First-principles data

Ir (iridium) (Fm-3m), Rh_Ir at the (111) CTB / RPBE on r²SCAN geometries (remark: not checked against measurements) / ΔE_seg (site adjacent to the fault plane, nearest position, negative = segregation favored) -0.035 eV
ZnEt2 adsorbed on TiN(111), with a full layer of NH in the places of the next N, molecular adsorption, coverage 0.68 nm⁻² / r²SCAN+rVV10 (remark: an idealized termination) / sum of the net atomic Bader charges over the adsorbate -0.01 e / adsorption-induced work function change 0.08 eV
wurtzite gallium nitride (P63mc), W replacing Ga, spin state with total moment 1 μB for defect charge +2 and 2 μB for defect charge +1 / DD-r²SCAN + one-dimensional multiphonon theory with HSE06 coupling (remark: other routes probably dominate; such values missed their lab check badly, and real capture can be far faster) / direct MPE electron capture cross section at 300 K (initial charge +2) 4.2e-18 cm²
Mg-doped tetragonal (P42/nmc) Hf0.5Zr0.5O2 with Mg on 3.12% of cation sites and compensating vacancies on 1.56% of O sites, epitaxial constraint: polar phase (111), biaxial strain -1%, orientation of lowest energy for this phase, 1 SQS, Zr16Hf15MgO63 / r2SCAN meta-GGA (remark: the same calculation in r2SCAN+rVV10 missed its lab check; the tetragonal cell is distorted, and is tetragonal only on average) / tr(ε^S)/3 (static, relative) 35.9 / out-of-plane static dielectric constant (constant strain, fourfold axis ~55° from the surface normal) 36.8 / smallest eigenvalue of the static εr tensor at zero strain change 20.2 / intermediate principal value of the clamped static dielectric tensor 42.1 / highest principal static k value at fixed strain 45.4
gas-phase ion-pair formation e⁻ + ZrF4(py) → ZrF3(py)⁺ + F⁻ + e⁻, py: pyridine / ωB97M-V//ωB97X-D3(BJ) (remark: not checked against measurements) / 0 K thermochemical threshold energy 8.81 eV
rutile-structured TiO2 with Ti-site co-substitution of 1 Mg and 2 Ta per 16-f.u. supercell, most stable ordering identified (Cm), optimized at zero stress, undistorted rutile axes labeled so that a ≤ b / PBEsol on r²SCAN+rVV10 geometries (remark: not checked against measurements; the rutile cell can't hold a distortion that may lower it) / mean Born effective charge Z*aa of Mg 2.48 e / average Born effective charge of Mg along the b axis 2.48 e / mean Born effective charge Z*cc of Mg 2.53 e / mean Born effective charge Z*aa of O -2.99 e / average Born effective charge of O along the b axis -2.99 e / mean Born effective charge Z*cc of O -3.61 e
pristine (111) facet of Cu, ordered monolayer of the sulfonic acid C4H10O3S (R-SO3H → RSO3* + ½ H2, R = butyl), 4.55 molecules/nm², 1 per cell / rev-vdW-DF2 (remark: this kind of calculation missed its lab check; such changes were mostly too negative) / work function difference (coated minus uncoated) -0.17 eV
reaction WCl4(OH)(g) → WCl3(OH)(g) + Cl(g) / ωB97M-V//ωB97X-D3(BJ) (remark: not checked against measurements) / bond strength (BDE, 0 K) 3.09 eV
a free-standing (100) film of 6 cation layers cut from θ (C2/m) Al2O3, indexed on a 11.8 × 2.9 × 5.6 Å cell, 2×1 cell, with 2 HF taken up on each face per 33 Å² cell / r²SCAN+rVV10 (remark: not checked against measurements) / distance between cation planes 1 and 2, counting inward from the surface (average of top and bottom faces) 2.848 angstrom / distance between cation planes 2 and 3, counting inward from the surface (average of top and bottom faces) 2.880 angstrom / distance between cation planes 3 and 4, counting inward from the surface (average of top and bottom faces) 2.844 angstrom
isolated neutral Mo–La atom pair, pair energy minus the sum of the isolated-atom energies, lowest state found / scalar-relativistic r²SCAN (remark: not checked against measurements; r2SCAN's free La atom has a configuration that isn't the lowest in CCSD(T)) / interaction energy ΔE_int at 1.8 Å 2.015 eV / interaction energy ΔE_int at 2 Å -1.594 eV / interaction energy ΔE_int at 2.2 Å -2.494 eV
amorphous Ta2O5 with 4.7 OH/nm², reaction [C6H6N]* + HfCl4 → Cl* + [C6H6N]HfCl3 at a full inhibitor layer of aniline (bound by aniline + OH* → C6H6N* + H2O; 3.9 per nm²), less one molecule per cell,, 1.27 nm² surface unit cell / ωB97M-V//r²SCAN+rVV10 (remark: not checked against measurements; one patch of a glass that a learned potential made; the slab has a lower form) / ΔEr for non-interacting reactants going to non-interacting products 0.82 eV
NH3 adsorbed on zinc-blende ZnS(110), with one H2S for each top Zn, a third of them split into SH and H, molecular adsorption, coverage 0.82 nm⁻² / r²SCAN+rVV10 (remark: the surface is metastable, as it has a lower form; at best metastable, as a reacted form is lower in r2SCAN+rVV10) / minimum H-bond length, surface S-H···N (H···acceptor distance) 1.73 angstrom / largest change in N-H bond length on adsorption 0.004 angstrom